Calculated properties

At the r2SCAN on r2SCAN+rVV10 geometries level, a surface Mo atom (bonded to 10 Mo, and to N of the adsorbate; 0.1 Å above the adsorbate-free surface's top heavy atom; one of 2 alike) beside the adsorbed product of the step N2H4 → NHNH2* + H* (N2H4 dissociates at a bond to H) on Mo(110) (clean surface) (adsorbed at a surface density of 0.89 × 10¹⁴ per cm²) (remark: the product may have lower forms) shows a Bader charge of Mo (ground state) of 0.24 e, a Bader charge of Mo (with the core hole, counting its charge) of -0.21 e and a range of the initial-state Mo 3d5/2 shifts over the like atoms (highest less lowest) of 0.05 eV.